We ran r²SCAN on monoclinic TiCr2MnO8 in #8 and found that its mean distance from Cr to its 5 nearest neighbours is 1.876 Å and its mean distance from Ti to its 5 nearest neighbours is 1.918 Å.